AM05 run on Cu2HgSiTeS3 [Cm] (remark: doubtful: it includes the strain energy of another functional's geometry) finished: ΔH_mix relative to Cu₂HgSiTe₄ (I4̄2m) and Cu₂HgSiS₄ (I4̄2m) = 32.13 meV atom⁻¹
PET-MAD-S 1.6 (machine-learned potential) run on RhAl₃ [Cmcm, orthorhombic] finished: atomic volume = 15.2 A^3/atom